Within rev-vdW-DF2//r²SCAN+rVV10, the reaction MoH2(PhEt)* + H2 → MoH3(PhEt·H)* on Si(100)-(2×1), with one H on each dimer atom, carrying the product of Mo(PhEt)2 → Mo(PhEt)* + PhEt (with further changes of bonds) (1.18 nm² cell) (remark: not checked against measurements; a lower path may exist; the precursor's own reaction is doubtful) is found to have a barrier height measured from the adsorbed state of 1.54 eV and an E_TS relative to the separated reactants of 1.47 eV. Within ωB97M-V//r²SCAN+rVV10, the reaction C4H9S* → C4H8 + S* + H* at a full inhibitor layer of butanethiol (bound by BuSH + OH* → C4H9S* + H2O; 3.8 per nm²) on OH-covered m-HfO₂(1̄11) (terminal hydroxyls: 2.3 nm⁻², bridging hydroxyls: 2.3 nm⁻²) (1.31 nm² cell) (remark: r2SCAN+rVV10 missed its lab check on layers' densities and losses) is found to have a kinetic barrier of 3.08 eV, an E_rxn, adsorbed final state of 1.98 eV, a reaction energy to the separated products of 2.77 eV and a byproduct desorption energy, E_des of 0.78 eV. Within optB88-vdW//r²SCAN+rVV10, the reaction HfCp(NMe2)3 → Hf(NMe2)3* + C5H5* (HfCp(NMe2)3 = (cyclopentadienyl)tris(dimethylamido)hafnium) on Mo(110) with a (2×1) overlayer of 0.5 ML O in threefold hollow sites (1.12 nm² cell) (remark: r2SCAN+rVV10 missed its lab check on barriers; a higher saddle may lie on the way; crowded by its periodic images; the saddle may be that of another motion) is found to have a barrier height measured from the adsorbed state of 1.18 eV and an E_TS relative to the separated reactants of -0.57 eV. The reaction Co(CO)2* + H2 → CoH(CO)2* + H* (with that H on an atom that held the fragment) on TiN(111), with a full layer of O in the places of the next N, and H on one O in three, carrying the product of O-H* + CoCp(CO)2 → O-Co(CO)2* + CpH (0.93 nm² cell) was studied in RPBE//r²SCAN+rVV10 (remark: not checked against measurements; includes a rearrangement of the surface; the precursor's own reaction is doubtful), where its barrier height measured from the adsorbed state equals 0.52 eV. Within HSE06-D3(BJ)//r²SCAN+rVV10, the reaction O-H* + Ru(PhEt)(Et-chd) → O-Ru(PhEt)(Et-chd·H)* (Ru(PhEt)(Et-chd) = (1-ethyl-1,4-cyclohexadiene)(ethylbenzene)ruthenium) on α-cristobalite SiO₂(101) surface with a single-silanol density of 4.9 nm⁻² (1.63 nm² cell) (remark: r2SCAN+rVV10 missed its lab check on barriers; a lower path may exist) is found to have a barrier height measured from the adsorbed state of 1.12 eV and an E_TS relative to the separated reactants of 0.05 eV. Within optB88-vdW//r²SCAN+rVV10, the reaction Si-H* + GeCl4 → Si-Cl* + GeHCl3 on Si0.5Ge0.5(100)-(2×1), with one H on each dimer atom (1.22 nm² cell) (remark: r2SCAN+rVV10 missed its lab check on barriers; one random arrangement of the alloy) is found to have a barrier height measured from the adsorbed state of 1.16 eV and an E_TS relative to the separated reactants of 0.69 eV. Within rev-vdW-DF2//r²SCAN+rVV10, the reaction MoF6 → MoF6* (between the inhibitors) at a full inhibitor layer of ethanol (bound by EtOH → C2H5O* + ½ H2; 6.7 per nm²) on clean W(110) surface (1.48 nm² cell) (remark: not checked against measurements; the adsorbed precursor is ionized, so this holds only at about one per cell; the top may be a constrained point on the way into the layer) is found to have a barrier height measured from the adsorbed state of 1.03 eV. Within r²SCAN+rVV10, the reaction MoH(C5H5)2* + H2 → MoH2(C5H5)* + CpH on amorphous TiO₂ (4.1 OH per nm²) after chemisorption of molybdenocene dihydride (MoCp2H2) as O-MoH(C₅H₅)₂* at O-H* sites with release of H₂ (1.46 nm² cell) (remark: not checked against measurements; a lower path may exist; one patch of a glass that a learned potential made; the adsorbed and transition states count from slightly different forms of the surface; the reference surface relaxed to a lower form; the surface rearranged as it relaxed) is found to have a barrier height measured from the adsorbed state of 1.65 eV. The reaction Ru(PhEt)* + H2 → Ru(H2)* + PhEt on amorphous WO3 with 4.1 OH per nm² (a model of tungsten's native oxide), carrying the product of Ru(PhEt)(Et-chd) → Ru(PhEt)* + Et-chd (1.46 nm² cell) was studied in r²SCAN+rVV10 (remark: not checked against measurements; a lower path may exist; a spin crossing wasn't calculated; one patch of a glass that a learned potential made; the precursor's own reaction is doubtful; the products lie above the transition state; the saddle covers only an earlier part of the step), where its barrier height measured from the adsorbed state equals 0.58 eV and its E_TS relative to the separated reactants equals 0.47 eV. The reaction C9H22NO3Si* → C9H20O3Si + NH2* at a full inhibitor layer of (3-aminopropyl)triethoxysilane (bound by APTES → SiC9H22NO3* + H*; 1.7 per nm²) on a-Si₃N₄ surface bearing 4.3 NH₂ groups and 4.3 NH groups per nm² (1.16 nm² cell) was studied in rev-vdW-DF2//r²SCAN+rVV10 (remark: r2SCAN+rVV10 missed its lab check on layers' densities and losses; its edge-sharing tetrahedra may be unusually reactive; one patch of a glass that a learned potential made; the slab has a lower form), where its kinetic barrier equals 2.76 eV, its E_rxn, adsorbed final state equals 0.55 eV, its reaction energy to the separated products equals 1.61 eV and its byproduct desorption energy, E_des equals 1.06 eV. Within ωB97M-V//r²SCAN+rVV10, the reaction Ru(EtCp)2 → Ru(EtCp)* + EtCp* (Ru(EtCp)2 = bis(ethylcyclopentadienyl)ruthenium) on Al₂O₃ (amorphous, 7.2 surface F per nm²) (1.11 nm² cell) (remark: r2SCAN+rVV10 missed its lab check on barriers; an unconfirmed saddle; crowded by its periodic images; one patch of a glass that a learned potential made; the saddle may be that of another motion; the slab has a lower form) is found to have a barrier height measured from the adsorbed state of 3.49 eV and an E_TS relative to the separated reactants of 2.18 eV. The reaction Ru(tmm)(CO)3 → Ru(CO)3* + tmm* (Ru(tmm)(CO)3 = tricarbonyl(trimethylenemethane)ruthenium) on bare Cu(111) (0.88 nm² cell) was studied in optB88-vdW//r²SCAN+rVV10 (remark: r2SCAN+rVV10 missed its lab check on barriers; a lower, reacted state exists; crowded by its periodic images; the saddle covers only part of the step; the saddle may be that of another motion), where its barrier height measured from the adsorbed state equals 0.09 eV. Within r²SCAN+rVV10, the reaction MoO2(acac)2 → MoO(acac)2* + O* (MoO2(acac)2 = bis(acetylacetonato)dioxomolybdenum) on clean Pt(111) surface (1.67 nm² cell) (remark: this method missed its lab check on barriers; a higher saddle may lie on the way; an unconfirmed saddle; its electronic state is in doubt) is found to have a barrier height measured from the adsorbed state of 1.22 eV and an E_TS relative to the separated reactants of -1.41 eV. The reaction C2H5O* → C2H5* + O* at a full inhibitor layer of ethanol (bound by EtOH → C2H5O* + H*; 5.1 per nm²) on bare C54-TiSi2(001) (1.57 nm² cell) was studied in optB88-vdW//r²SCAN+rVV10 (remark: r2SCAN+rVV10 missed its lab check on layers' densities and losses; a lower path may exist; other bonds change too; the slab has a lower form), where its kinetic barrier equals 1.64 eV. The reaction Hf(MeCp)2Me2 → C14H19Hf* + H* (by C-H scission; Hf(MeCp)2Me2 = dimethylbis(methylcyclopentadienyl)hafnium) on clean Ru(0001) surface (1.57 nm² cell) was studied in optB88-vdW//r²SCAN+rVV10 (remark: r2SCAN+rVV10 missed its lab check on barriers; a higher saddle may lie on the way; a lower path may exist; the adsorbed molecule has a nearly broken bond), where its barrier height measured from the adsorbed state equals 0.43 eV. Within optB88-vdW//r²SCAN+rVV10, the reaction Ge-H* + B2H6 → Ge-B2H5* + H2 on Ge(100) (2×1) reconstructed surface with every dimer atom capped by one H (1.28 nm² cell) (remark: r2SCAN+rVV10 missed its lab check on barriers; a higher saddle may lie on the way; other bonds change too; the saddle may be that of another motion) is found to have a barrier height measured from the adsorbed state of 1.32 eV and an E_TS relative to the separated reactants of 1.05 eV.